Computed values

r2SCAN predicts that the (116) surface of ThCr2Si2-type SmCo2Si2 (spin polarisation off) has a vacuum work function of 3.9 eV. r2SCAN predicts that Cs11La13N2S23 (Pm) has a net magnetic moment μ of 0.0 μB/atom. r2SCAN gives NiCuAl3 (P3m1) a modulus of rigidity of 95 GPa and an elastic modulus of 229 GPa. HSE06 gives TiV4MoO9 (P-1) a net magnetic moment μ of 0.0 μB/atom.